With r2SCAN+rVV10//rev-vdW-DF2, we obtain for the reaction Ru(EtCp)(dmpd)* → Ru(dmpd)* + (EtCp)* on Ru(0001) precovered with 7.5 NH per nm² (1.59 nm² cell, dmpd: 2,4-dimethylpentadienyl) (remark: the same calculation in rev-vdW-DF2 missed its lab check on clean surfaces' barriers; the layer has a lower arrangement that the search missed; DFT didn't follow the whole path) an energy barrier for the surface reaction from the adsorbed initial state of 1.84 eV and an apparent activation energy relative to the gas-phase reactant of 0.72 eV.